| Formula | System | Functional | Remark | QCC C_Q for Zn-67 [MHz] |
|---|---|---|---|---|
| low-density a-InGaZnO4 (ρ = 4.75 g/cm³) | Zn atom (bonded to 5 O at 1.88 to 2.46 Å), pristine, quenched model 2 | LAK on r2SCAN geometries | such values missed their lab check; a learned potential made the glass | -28.7 |